First-principles data

* Ti at the (10-12)[1-210] symmetric tilt grain boundary in hcp Ru, substituting for Ru 1.3 Å from the boundary plane, one solute atom per 0.69 nm²: r²SCAN (remark: this method missed its lab check) E_seg relative to a substitutional site in bulk Ru (negative if bound) -0.25 eV